DFT results

Crystal & System & Theory & Remark & Result \\
\hline
4H-SiC & H$_\text{C}$, 4H, C k site, +1 charge state, off-center H, free-carrier scattering neglected, defect concentration 1×10²⁰ cm⁻³ & r2SCAN + T-matrix and Boltzmann transport & this method missed its lab check on dopants that give free carriers & mean phonon-defect scattering rate at 2 THz (mass perturbation only) 0.010 ns⁻¹; mean phonon-defect scattering rate at 3 THz (mass perturbation only) 0.051 ns⁻¹; mean phonon-defect scattering rate at 4 THz (mass perturbation only) 0.16 ns⁻¹; mean phonon-defect scattering rate at 6 THz (mass perturbation only) 0.79 ns⁻¹; mean phonon-defect scattering rate at 8 THz (mass perturbation only) 2.6 ns⁻¹; mean phonon-defect scattering rate at 12 THz (mass perturbation only) 5.8 ns⁻¹ \\
hydroxylated (101) surface of α-cristobalite SiO$_{2}$, 4.9 OH nm⁻², all single silanols & reaction O-SiMe2(NMe2)* + H → O-SiMe2* + HNMe2 (ligand's removal by a hydrogen atom; following O-H* + SiMe2(NMe2)2 → O-SiMe2(NMe2)* + HNMe2; the grafted Si is bonded to one O of the surface), 1.63 nm² surface cell & r2SCAN+rVV10 & - & ZPE(adsorbed state before reaction) − ZPE(separated reactants) 0.03 eV; ΔZPE of reaction (separated reactants → separated products) 0.20 eV \\